compound & space group & system & theory & remark & result \\
\hline
an extra Co atom in hydrogenated amorphous silicon carbonitride (SiCN:H) with 21% H & - & charge +1, mean over cells' lowest sites & r2SCAN & this method missed its lab check; the glass is a bond-switching model; the guest binds to a flaw of the glass in some cells & nearest-neighbour distance from Co 1.89 angstrom \\
Fe_3 cluster on a 1T-SnS$_2$ monolayer & - & minimum-energy geometry found, adsorbate–surface reaction allowed & rev-vdW-DF2 & the same calculation in r2SCAN+rVV10 missed its lab check; an atom lies within the surface; it reacts with the surface, and a lower structure may well be missing & cluster binding energy per atom vs. separated adatoms on the surface (positive = bound) 0.48 eV; energy per atom relative to the bulk metal 0.40 eV; E$_b$ = (E$_{slab}$ + n E$_{atom}$ − E$_{cluster}$/slab)/n 4.64 eV \\
amorphous In-Ga-Zn oxide (In:Ga:Zn = 1:1:4) & - & O atom (bonded to 1 In and 3 Zn; to 2 In and 2 Zn without the defect; 3.28 Å from the defect) at an O vacancy (charge +2; the missing O was bonded to 2 In and 2 Zn; nearest metals Zn at 2.2 Å, Zn at 2.2 Å, Ga at 2.7 Å, In at 2.8 Å and In at 2.9 Å) & r2SCAN & not checked against measurements; a learned potential made the glass; without the cell's charged background, about 0.2 eV higher per unit of positive charge; with the core hole its sign may differ & O 1s XPS binding energy shift (initial-state approximation) referenced to the mean of all O sites in the defect-free film -0.39 eV; initial-state chemical shift of the O 1s XPS binding energy from the same atom's defect-free value -0.04 eV \\
Ga vacancy near the interface of coherently strained Al$_{0.25}$Ga$_{0.75}$N on GaN(0001) & - & d = 6.1 Å into Al$_{0.25}$Ga$_{0.75}$N from interface 2, (000-1) N-face of GaN abutting Al$_{0.25}$Ga$_{0.75}$N, NN: 4 N & HSE06 & one site in one model & net spin magnetic moment in charge state -3 0.00 μB; minimum N–N distance across the vacancy (q = -3) 3.53 angstrom \\
reaction Ru(EtCp)(dmpd)* + O* → Ru(CH3C(CH)CHC(CH2)CH3)(EtCp)* + OH* on Ru(10-15) precovered with 5.9 O per nm² & - & 1.69 nm² cell, dmpd: 2,4-dimethylpentadienyl & optB88-vdW//rev-vdW-DF2 & the same calculation in rev-vdW-DF2 missed its lab check on clean surfaces' barriers; the barrier may be far too high, as the path may not begin at the reactant's lowest pose; the layer rearranges into a higher form than its reference, and a lower one may exist; the search may have missed a lower arrangement of the layer; the clean surface's cell may differ in width; it binds differently on the clean surface & change in transition-state energy from the clean surface, with both energies relative to the gas 3.45 eV \\
amorphous oxide of In and Zn in the atomic ratio 1:3 & - & O atom (bonded to 2 In and 2 Zn; 3.14 Å from the defect) at an O vacancy (charge 0; the missing O was bonded to 1 In and 3 Zn; nearest metals Zn at 1.8 Å, Zn at 1.9 Å, In at 2.2 Å, Zn at 2.8 Å and Zn at 3.4 Å) & HSE06 on r2SCAN geometries & such values missed their lab check; a learned potential made the glass; the sign means little, as η is near 1 & C_Q (e²qQ/h) of ¹⁷O 1.15 MHz \\
SiO$_2$/4H-SiC(1-100) stack & - & interstitial C (charge +2; 0.9 Å into the 4H-SiC from the interface; nearest its centre are C at 0.0 Å, C at 1.5 Å and C at 1.5 Å) in a stack & PBEsol on HSE06 geometries & atoms' shifts narrowly missed their lab check; one small model of the interface; includes a wider rearrangement of the stack; atoms move off their sites & change in Si 2p binding energy on introducing the defect (initial-state model, single atom, higher in value of 2 kinds of site 3.1 Å from the defect centre) 1.49 eV; defect-induced C 1s BE shift without final-state effects (one atom 3.2 Å from the defect center, lower signed value of the 2 site types there) 0.73 eV; change in C 1s binding energy on introducing the defect (initial-state model, single atom, higher in value of 2 kinds of site 3.2 Å from the defect centre) 1.02 eV \\
H interstitial in amorphous In-Zn-O (In:Zn = 2:1) & - & mean of the samples & HSE06 + transition-state theory with r2SCAN prefactors & a learned potential made the glass; the activation energy is too high, to judge by measurements & defect diffusivity at 100 °C in charge state +1, as log10(D in cm²/s) -18.1; defect diffusivity at 200 °C in charge state +1, as log10(D in cm²/s) -14.6; defect diffusivity at 300 °C in charge state +1, as log10(D in cm²/s) -12.3 \\
NiCp adsorbed on Ni/Si-terminated NiSi(111) precovered with 10.4 O per nm² & - & periodic surface cell of 1.16 square nanometres & optB88-vdW//rev-vdW-DF2 & the same calculation in rev-vdW-DF2 missed its lab check on clean surfaces; the layer has a lower arrangement that the search missed; the search may have missed a lower arrangement of the layer; may include a further rebuilding of the surface & formation energy E$_f$ with respect to solid nickel and gaseous CH$_4$ and H$_2$ 4.91 eV; change in adsorption energy relative to the clean surface (positive = weaker binding) 0.84 eV \\
the product complex of the gas-phase ligand exchange PtCl2(CO)2 + Ga(CH3)3 → Pt(CH3)Cl(CO)2 + Ga(CH3)2Cl & - & singlet & ωB97X-D3(BJ) & - & entropy change from the isolated reactants at 298 K and 1 bar -163.7 J/(mol K); length of the additional Cl-Ga bond between the two reactants 2.51 angstrom; MBO of the extra Cl–Ga bond between the two reactants 0.35; Σq_Hirshfeld (atoms of reactant 1) 0.05 e \\
SiH$_2$Cl$_2$* dissociation into SiHCl$_2$* and H* on the Si-terminated (112) surface of tetragonal WSi$_2$ with 12.9 preadsorbed O atoms per nm² & - & periodic surface cell of 1.24 square nanometres & RPBE//rev-vdW-DF2 & the barrier may be too high, as the path starts above the reactants' lowest state; the surface itself rearranges; the layer rearranges into a higher form than its reference, and a lower one may exist; may include a further rebuilding of the surface & apparent activation barrier, referenced to the gas-phase reactant 2.42 eV; change in transition-state energy from the clean surface, with both energies relative to the gas 1.93 eV \\
cubic InAs & F-43m & Mo on the In site (MoIn), defect charge +1, spin moment 2 μ$_B$, concentration 1·10²⁰ cm⁻³, neglecting scattering by free electrons and holes & r2SCAN + T-matrix and Boltzmann transport & this method missed its lab check on dopants that give free carriers; the defect's scattering is probably a little low; leaves out scattering by the defect's spin or reorientation; the host's gap nearly or wholly closes in this functional & thermal conductivity (lattice part, 200 K) 27.5 W m-1 K-1; thermal conductivity (lattice part, 400 K) 13.8 W m-1 K-1; thermal conductivity (lattice part, 600 K) 8.76 W m-1 K-1 \\
oxygen interstitial close to the amorphous ZrO$_2$/amorphous SiO$_2$ interface & - & z = 0.6 Å into a-ZrO$_2$ (z = 0 at interface 1), nearest bonded atoms 2 O at q = +2, 2 Si and 1 Zr at q = -2 & HISS & one site in one model; shallow levels aren't counted; includes a wider rearrangement of the stack; the defect moves or rebonds away from this site; its depth differs with its charge & energetically favored charge state with the Fermi level at the top of the valence band of amorphous ZrO$_2$ 2 e; equilibrium charge state at E$_F$ = E$_C$ in a-ZrO$_2$ -2 e \\
w-AlN & - & Ca–Ge defect pair (CaAl–GeAl), -1 charge state, S = 1/2, symmetry close to C1 & DD-PBE0 on HSE06 geometries & this charge is never the stable one & summed spin population Σρ(Al) 0.18 electrons; summed spin population Σρ(Ca) 0.00 electrons; summed spin population Σρ(Ge) 0.28 electrons; summed spin population Σρ(N) 0.53 electrons \\
wurtzite ZnO with Be on 25% of the cation sites & - & (0001) film at +3% biaxial strain, one quasi-random Zn36Be12O48 cell, uniform polarization reversal through the layered hexagonal structure & r2SCAN & the same calculation in r2SCAN+rVV10 missed its lab check; real films switch at far lower fields & homogeneous-switching coercive field from the path's steepest slope, forward 22.0 MV/cm; E$_c$,int from the path's maximum slope, backward direction 23.6 MV/cm \\
Rh(CH$_2$CHCH$_2$)$_3$ adsorbed on NH-precovered Rh(211) with 7.9 NH per nm² & - & periodic surface cell of 1.78 square nanometres & rev-vdW-DF2 & an adsorbed state may be short-lived & Bader charge on the adsorbate (net) -0.39 e; work function shift upon adsorption 0.27 eV; highest adsorbate normal-mode frequency (harmonic approximation) 3109 cm^-1 \\
Pd adatom on Ta(100) & - & - & r2SCAN+rVV10 & this method missed its lab check on metal adatoms & E$_{ad}$, free-atom reference (negative for exothermic adsorption) -5.696 eV \\
Al(CH3CH(CH2)CH3)3 adsorbed on Al/Ni-terminated NiAl(110) precovered with 1.8 acac per nm² & - & 1.64 nm² cell, acac: acetylacetonate & r2SCAN+rVV10//rev-vdW-DF2 & the same calculation in rev-vdW-DF2 missed its lab check on clean surfaces & energy of adsorption (negative = exothermic) -1.36 eV \\
α-cristobalite SiO2(101) with 4.9 single silanols per nm² & - & reaction O-Zr(NMe2)2(OH)* + H2O → O-Zr(NMe2)(OH)2* + HNMe2 (co-reactant's ligand exchange; following O-H* + Zr(NMe2)4 → O-Zr(NMe2)3* + HNMe2 and then O-Zr(NMe2)3* + H2O → O-Zr(NMe2)2(OH)* + HNMe2; the grafted Zr is bonded to one O and one OH of the surface), 1.63 nm² cell & HSE06-D3(BJ)//r2SCAN+rVV10 & r2SCAN+rVV10 missed its lab check on barriers; a barrierless path may exist; a lower path may exist & forward barrier from the adsorbed state 0.41 eV; E$_{TS}$ relative to the separated reactants -0.29 eV; reverse energy barrier from the product state before desorption 0.93 eV; effective barrier with desorption included (largest climb from any state to a later one along the reaction path) 0.85 eV \\
HfZrO4 & Pc & C on O's site, on the O site with 2 Hf + 2 Zr neighbours at a mean 2.19 Å, net spin 0 μB at charge +2 and 1 μB at charge +1, in a metastable form at charge +2 & DD-r2SCAN & one charge is never the lowest (negative U); such values missed their lab check & vertical emission energy for radiative electron capture at charge state +2 1.88 eV; vertical absorption energy for exciting an electron from the defect at charge +1 to the conduction band 4.69 eV \\
RuAl & Pm-3m & Mo migration by the vacancy mechanism, starting from Mo on Ru's site and a vacancy of Ru, whose lowest pair has Mo moved to Al's site & r2SCAN & not checked against measurements; the host rearranges differently round the pair and the lone vacancy & impurity–vacancy binding energy (positive if attractive) 0.57 eV \\
amorphous In2O3 & - & O atom (bonded to 3 In at 2.07 to 2.23 Å) (the higher in coupling of 2 such), defect-free, quenched sample 6 & HSE06 on r2SCAN geometries & such values missed their lab check; a learned potential made the glass & C_Q (e²qQ/h) of ¹⁷O 6.10 MHz \\
isolated Cr adatom on a 1T-PtSe$_2$ monolayer & - & - & transition-state theory on r2SCAN+rVV10 & this method missed its lab check on barriers; may depend on the cell and k-mesh; assumes that the spin changes freely along the path & Γ$_{hop}$ per path in the easiest direction at 25 °C 8.8e+08 s⁻¹; Γ$_{hop}$ per path in the easiest direction at 100 °C 4.7e+09 s⁻¹; Γ$_{hop}$ per path in the easiest direction at 250 °C 3.1e+10 s⁻¹; Γ$_{hop}$ per path in the easiest direction at 400 °C 9e+10 s⁻¹ \\
clean rutile GeO$_2$ (110) surface & - & ordered monolayer of the sulfonic acid C18H38O3S (R-SO3H → RSO3* + H*, R = octadecyl, H* on a surface anion) & r2SCAN+rVV10 on rev-vdW-DF2 geometries & not checked against measurements; sensitive to the slab's thickness; a small difference, which magnifies errors & differential reaction energy per molecule from 2.80 to 3.74 molecules/nm² (negative = favorable) -2.7 eV \\
aqueous cleavage of the Si-N bond of SiCl(OH)2-NHSiH3 (a cluster model of nitride with leftover Cl) by H3PO4 with H3O⁺ & - & extra explicit H2O: 3, etchant: 1 mol/L, preassociated, mechanism: associative & PBE0-D3(BJ)/SMD//B3LYP-D4 & this method missed its lab check; ωB97M-V's Si-N barriers are far below those from measured etch rates & Gibbs free energy barrier at 25 °C (largest rise from the reactants or any preceding minimum) 36.0 kJ/mol; decadic logarithm of the Eyring–Polanyi rate per bond in s⁻¹ at 25 °C with the pre-formed etchant complex at 1 mol dm⁻³ 6.5 \\
Si$_4$O$_5$N$_2$-covered Si(001) & - & Si atom (bonded to 2 O at 1.64 to 1.65 Å and 2 Si at 2.28 to 2.32 Å; bonded to the added O; 1.2 Å into the Si from the interface) at interstitial O (charge 0; 0.5 Å into the Si from the interface) in a stack & r2SCAN ΔSCF on HSE06 geometries & atoms' shifts narrowly missed their lab check; one small model of the interface; the frozen core made Si's shifts 12% too large in test molecules & Si 2p binding energy shift with respect to the average in the interior of defect-free silicon 1.44 eV \\
unpassivated RuO$_2$(110) surface & - & etch step CHF3(g) → CHF2 (on 1 O and 1 Ru) + F (on 1 Ru) (CHF3 breaking its C-F bond), in-plane supercell area: 1.18 nm2 & transition-state theory on r2SCAN+rVV10 & not checked against measurements; r2SCAN+rVV10's magnetism here may be an artefact & log10 of the rate per empty site in s⁻¹ for gas-phase reactant at 1 Torr crossing the barrier at 250 °C -7.0; log10 of the rate per empty site in s⁻¹ for gas-phase reactant at 1 Torr crossing the barrier at 600 °C -3.5; log10(k/s⁻¹) from the adsorbed state at 25 °C -14.3; log10(k/s⁻¹) from the adsorbed state at 250 °C -2.8; log10(k/s⁻¹) from the adsorbed state at 600 °C 3.4 \\
V_N–F complex near the Si$_3$N$_4$/polar GaN interface & - & GaN(000-1)/a-Si$_3$N$_4$, N face, interface 2, distance 1.4 Å into a-Si$_3$N$_4$ & HISS & one site in one model; not checked against measurements & final-minus-initial energy of the passivation reaction, exchanging atoms with molecular F$_2$, at E$_F$ = E$_v$ + E$_g$/2 of GaN -4.12 eV; passivation ΔE (exothermic negative) for reaction with HF giving off 1/2 H$_2$, Fermi level at gap center of GaN -1.08 eV \\
glassy InGaZnO$_4$ & - & O atom (bonded to 1 Ga and 3 Zn; 3.92 Å from the defect) at interstitial H (charge +1; as a hydroxyl; nearest metals Ga at 2.3 Å, In at 2.5 Å, Zn at 2.5 Å, In at 2.8 Å and In at 3.4 Å) & LAK on r2SCAN geometries & such values missed their lab check; a learned potential made the glass; includes a lasting rearrangement of the glass & C_Q (e²qQ/h) of ¹⁷O -2.52 MHz \\
Ag & Fm-3m & Pb replacing Ag at the coherent twin interface with (111) twin plane, bulk site taken as the zero of energy & RPBE on rescaled r2SCAN geometries (VASP) & not checked against measurements & site energy at 0.0 Å from the fault center (hexagonal stacking) -0.016 eV; site energy at 2.4 Å from the fault center (cubic stacking) -0.004 eV \\
wurtzite ZnO & - & S–vacancy defect pair (SO–VO), total magnetic moment 1 μB for q = +1 and 0 μB for q = 0 & HSE06 & one charge is never the lowest (negative U) & offset ΔQ of the potential energy curve minima for charge states +1 and 0 5.17 amu^½ Å; max. atomic displacement, +1/0 0.35 angstrom \\
parallel heterobilayer of MgCl$_2$ on PtSe$_2$ with AbC AbC stacking & - & stacking written from the bottom layer up, anion sites capitalized, lattice mismatch fully accommodated by strain & r2SCAN+rVV10 & not checked against measurements & interlayer distance between facing atomic planes 3.207 angstrom; potential step (top vacuum minus bottom vacuum) 193.7 mV; interlayer shear mode of rigid layers 16.9 cm^-1; rigid-layer breathing mode frequency 32.5 cm^-1; interlayer electron transfer (bottom to top) -4.77 ×10¹² cm⁻² \\